First-principles data

At the N12 level, SnZn2HgS4 (P-42m) shows an average volume per atom of 23.8 Å³/atom.
According to LDA, Cs2AgAuBr2Cl4 (Fmmm, #69) (remark: doubtful: it includes the strain energy of another functional's geometry) has a mixing enthalpy with respect to I4/mmm Cs2AgAuCl6 and I4/mmm Cs2AgAuBr6 of 1.125 meV per atom.
At the LDA level, the (100) surface of Pd8AgZn2 (C2/m) (13.1 Å film) (remark: doubtful: it includes the strain energy of another functional's geometry) shows a surface energy γ of 2.21 J/m2.
At the v2-sregTM level, La2CoPdGe2N2 (P-4m2, #115) shows a D(E) averaged from about 0.4 eV below to about 0.4 eV above EF of 0.387 states/eV per atom.
According to HSE06, Cu3Ge(100) (I4/mmm, #139) (d_slab = 7.3 Å) has a calculated energy band gap of 0.00 eV.
According to M08-HX, a neutral O vacancy defect (Vac(O)) (site 1 of 8) in ordered Mg0.25Zn0.75WO4 (P2, #3) (calculated in a cell of 24 atoms) (remark: doubtful) has a calculated maximum bandgap in the neighbourhood of the Fermi energy of 3.878 eV.
According to r²SCAN+rVV10, a Zn dopant on an In site (Zn(In)) (site 1 of 6) in ordered In0.75Al0.25N (P3m1, #156) (1 in every 18 substituted) has a ΔE_sub of 1.25 eV.
At the HSE06 level, Y2Au3Zn4Al (P-4m2, #115) shows a D(E) averaged from about 0.4 eV below to about 0.4 eV above EF of 0.391 states/eV per atom.
According to HSE06, YIrSn(001) (Pnma, #62) (d_slab = 15.9 Å) has a work function φ of 3.37 eV.
According to HSE06, Ga2BN2P (Imm2) has a conduction-band effective mass of 0.34 m₀.
At the LDA level, S substituting for P (site 2 of 2) in In8N3P2As3 (Pm) (1 in 4) (remark: doubtful: it includes the strain energy of another functional's geometry) shows a ΔE_sub of -1.33 eV.
According to SOGGA11, a Mo dopant on a Ge site (Mo(Ge)) in clinopyroxene MgGeO3 (C2/c, #15) (1 in every 8 substituted) has a net spin magnetisation per cell of 2 μB and a maximum local spin moment of 1.521 μB.
According to r²SCAN+D3(BJ), a sheet of BiSb5Se6Te3 (Cm) (1 layer) has an electron affinity of 4.59 eV.
At the PBEsol level, TaNb4Ti2C7 (R-3m, #166) shows an elastic stiffness constant C33 of 537.3 GPa, an elastic stiffness constant C44 of 237.1 GPa and a Poisson's ratio (Hill) of 0.223.
According to PET-OMat-S (machine-learned potential), Ca3Zn2Ga (P4/mmm) has a lowest optical-branch frequency at the BZ center (negative for an imaginary mode) of 79.80 1/cm.
At the rMS-RPBEl level, a freestanding sheet of Nb2IrS6 (C2/m, #12) (1L) shows a D(E) averaged from about 0.2 eV below to about 0.2 eV above EF of 0.150 states/eV per atom.
According to HSE06, a neutral H interstitial in ZnBi2MnO6 (R3) (30-atom cell) has a calculated maximum bandgap in the neighbourhood of the Fermi energy of 2.001 eV, a calculated occupied-unoccupied gap of 2.001 eV, a net spin magnetisation per cell of 10 μB and a maximum local spin moment of 3.425 μB.
According to r2SCAN, a Ba dopant on a Rb site (Ba(Rb)) (site 2 of 2) in ordered Cs0.2Rb0.8Br (Immm, #71) (1 in every 12 substituted) has a ΔE_sub of 0.78 eV.
According to HSEsol, a thin film exposing the (10-10) face of VNi3 (~8 Å thick) has a calculated energy band gap of 0.00 eV.
According to HSE06, a Te dopant on a Bi site (Te(Bi)) in In3Bi3Se8 (R-3m, #166) (1 in every 6 substituted) has a D(E) averaged from about 0.4 eV below to about 0.4 eV above EF of 0.195 states/eV per atom.
According to vdW-DF-C09, a neutral native H interstitial (H(i)) in HCrO2 (Cc, #9) (vs. pure elements, 32 atoms/cell) (remark: doubtful: it includes the strain energy of another functional's geometry) has an E_f of 1.77 eV.
At the HSE06 level, Ti2NiAu(110) (P4mm, #99) (d_slab = 8.9 Å) shows a D(E) averaged from about 0.2 eV below to about 0.2 eV above EF of 0.518 states/eV per atom.
At the r2SCAN level, a neutral Mg vacancy defect (Vac(Mg)) (site 1 of 3) in Mg5Ta3N8 (R-3m, #166) (calculated in a cell of 32 atoms) shows an average displacement of first-nearest-neighbor atoms away from the defect site of 0.057 Å and a largest displacement magnitude among host-lattice atoms of 0.265 Å.
According to r2SCAN, a neutral vanadium-on-Li antisite defect (next to 4 Li, 4 N and 2 V) in alpha-Li7VN4 (vs. pure elements, 48 atoms/cell) has an E_f of 1.84 eV.